Simulation summary

| Formula | Symmetry | Case | Theory | Remark | Result |
|---|---|---|---|---|---|
| YAu2In | I4/mmm | - | TM | - | density of states within about 0.4 eV of the Fermi level 0.389 states/eV per atom |
| Au2Cu | C2/m | - | DFT-LDA | - | density of states within about 0.4 eV of the Fermi level 0.301 states/eV per atom |
| TaGa2Co | F222 | - | MGGAC | - | density of states within about 0.4 eV of the Fermi level 0.666 states/eV per atom |
| Sr2PtI | P21/m | - | r2SCAN meta-GGA | - | density of states within about 0.4 eV of the Fermi level 0.397 states/eV per atom; shear modulus (Hill average) 16.30 GPa; Young's modulus (Hill average) 41.83 GPa; Poisson's ratio (Hill average) 0.283; longitudinal speed of sound in a polycrystal 2.933 km/s; transverse speed of sound in a polycrystal 1.613 km/s |
| B6Ge | R-3m | - | rev-vdW-DF2 | - | density of states within about 0.4 eV of the Fermi level 0.138 states/eV per atom |
| Y3LuGa3B | Cm | - | SG4 | - | density of states within about 0.4 eV of the Fermi level 0.769 states/eV per atom |
| In2CuGa3O6 | C2/m | -3% biaxial strain parallel to (001) | r2SCAN meta-GGA | - | density of states within about 0.4 eV of the Fermi level 0.207 states/eV per atom; energy relative to the unstrained cell 23.79 meV/atom; mean in-plane stress, positive in tension -11.11 GPa |
| TaNb3AsP3 | Cm | - | AM05 | - | density of states within about 0.4 eV of the Fermi level 0.251 states/eV per atom |
| SrSb2 | P21/m | - | r2SCAN meta-GGA | - | density of states within about 0.4 eV of the Fermi level 0.171 states/eV per atom |
| Sc3CoNi2 | P4/mmm | - | HISS | - | density of states within about 0.4 eV of the Fermi level 0.367 states/eV per atom; spin polarisation near the Fermi level 40.32 %; largest spin moment on one atom 1.594 μB |
| LaNi4Si | Cmmm | - | r²SCAN+rVV10 | - | density of states within about 0.4 eV of the Fermi level 0.581 states/eV per atom |
| PtInSn | F-43m | - | LDA (VWN) | doubtful | density of states within about 0.4 eV of the Fermi level 0.352 states/eV per atom |